Calculated properties

r2SCAN with semicore states gives an In atom (bonded to 5 O at 1.98 to 2.32 Å) in amorphous InGaZnO₄ quenched at 3 K/ps (quenched structure 3, no defects) (remark: such values missed their lab check, which had only other elements; a learned potential made the glass) a quadrupole coupling C_Q of ¹¹⁵In of -278 MHz.
DFT (r2SCAN) gives an In atom (bonded to 5 O at 2.11 to 2.23 Å) in a-InGaZnO (In:Ga:Zn = 3:1:1) (quenched structure 3, no defects) (remark: such values missed their lab check, which had only other elements; a learned potential made the glass) a quadrupole coupling C_Q of ¹¹⁵In of 183 MHz and a field-gradient asymmetry η of 0.83.
DFT (r2SCAN) predicts that an In atom (bonded to 6 O; 3.81 Å from the defect) at an O vacancy holding one H (charge +1; as H on metal; the missing O was bonded to 1 In, 2 Ga and 1 Zn; nearest metals Ga at 1.8 Å, In at 2.0 Å, Ga at 2.5 Å, Zn at 2.6 Å and Ga at 3.7 Å) in a-InGaZnO (In:Ga:Zn = 1:2:1) (remark: such values missed their lab check, which had only other elements; a learned potential made the glass) has a quadrupole coupling C_Q of ¹¹⁵In of -112 MHz and a field-gradient asymmetry η of 0.81.
DFT (r2SCAN) gives an In atom (bonded to 5 O; to 6 O without the defect; 3.65 Å from the defect) at interstitial H (charge +1; as a hydroxyl; nearest metals Zn at 2.2 Å, Zn at 2.6 Å, In at 2.6 Å, In at 2.7 Å and In at 2.8 Å) in a-InGaZnO (In:Ga:Zn = 4:2:3) (remark: such values missed their lab check, which had only other elements; a learned potential made the glass; the sign means little, as η is near 1) a quadrupole coupling C_Q of ¹¹⁵In of -237 MHz and a field-gradient asymmetry η of 0.98.
HSE06 on r2SCAN geometries predicts that an In atom (neighbours O at 2.13, 2.22, 2.25, 2.27 and 2.36 Å; H at 1.91 Å; nearest metal Ga at 3.17 Å; 1.91 Å from the defect) at an O vacancy holding one H (charge +1; as H on metal; the missing O was bonded to 3 In and 1 Ga; nearest metals In at 2.1 Å, Ga at 2.2 Å, In at 2.3 Å, In at 2.7 Å and Zn at 3.0 Å) in a-InGaZnO (In:Ga:Zn = 4:1:1) (remark: such values missed their lab check, which had only other elements; a learned potential made the glass) has a quadrupole coupling C_Q of ¹¹⁵In of -198 MHz and a field-gradient asymmetry η of 0.52.
DFT (r2SCAN) gives an In atom (bonded to 6 O; 2.79 Å from the defect) at an O vacancy holding two H (charge +2; as one H on metal and a hydroxyl; the missing O was bonded to 4 In; nearest metals In at 2.1 Å, In at 2.2 Å, In at 2.3 Å, In at 2.3 Å and In at 3.4 Å) in a-InGaZnO (In:Ga:Zn = 10:1:1) (remark: such values missed their lab check, which had only other elements; a learned potential made the glass; the sign means little, as η is near 1) a quadrupole coupling C_Q of ¹¹⁵In of 105 MHz and a field-gradient asymmetry η of 0.91.